First-principles data

Compound, Symmetry, Case, Method, Result
Li8Pb3(110) slab, C2/m, d_slab = 12.1 Å, r²SCAN, work function 3.33 eV
Ag2WSe4, I-42m, "freestanding sheet, 2-layer", HSE06, calculated band gap 1.74 eV
TaWMo4RuIr, Pmm2, -, vdW-DF3-opt1, formation energy -0.08 eV/atom
Ta2NbRu(110) slab, Fm-3m, d_slab = 13.5 Å, r2SCAN-L, density of states within about 0.2 eV of the Fermi level 0.785 states/eV per atom
FeAuSb4, P21/c, "Pd substituting for Au, 1 in 4", HSE06, density of states within about 0.4 eV of the Fermi level 0.277 states/eV per atom
zinc titanium nitride, I-42d, "neutral Zn on the N site, vs. pure elements, 40 atoms/cell", r²SCAN, formation energy 6.09 eV
silver tetrabromomercurate(101) slab, I-42m, d_slab = 16.1 Å, PBEsol, surface energy 0.09 J/m2
BeCdSe2, P-4m2, "neutral interstitial F, vs. pure elements, 32 atoms/cell", r2SCAN+rVV10, formation energy -2.20 eV